Within PBEsol, Sr5CaGa4As8 (C2) is found to have a directional harmonic mean hole mass ⟨1/m_h*⟩⁻¹ of 0.197 m0, an isotropic shear modulus μ (Hill approximation) of 27.68 GPa, a Hill-averaged Young's modulus of 69.64 GPa, a maximum zone-centre vibrational frequency of the computational cell of 243.8 1/cm, an excess enthalpy over a mechanical mixture of C2/c Ca3Ga2As4 and C2/c Sr3Ga2As4 of -7.427 meV per atom and a Poisson's ratio (Hill) of 0.258.
Within r2SCAN, Sc3In2YN6 (Amm2) is found to have a directional harmonic mean hole mass ⟨1/m_h*⟩⁻¹ of 0.414 m0.